Task: estimate the DFT (r2SCAN) result for an O atom (bonded to 1 In, 2 Ga and 1 Zn; 3.80 Å from the defect) at an O vacancy (charge +2; the missing O was bonded to 1 Ga and 2 Zn; nearest metals Zn at 1.9 Å, Zn at 2.0 Å, Ga at 2.2 Å, Zn at 3.3 Å and Ga at 3.5 Å) in low-density amorphous InGaZnO4 (5.24 g/cm³) (remark: not checked against measurements; a learned potential made the glass; without the cell's charged background, about 0.2 eV higher per unit of positive charge; with the core hole its sign may differ).
Answer: initial-state O 1s binding-energy shift (relative to its element's mean in the defect-free film) -0.22 eV and initial-state O 1s binding-energy shift (relative to the same atom without the defect) -0.07 eV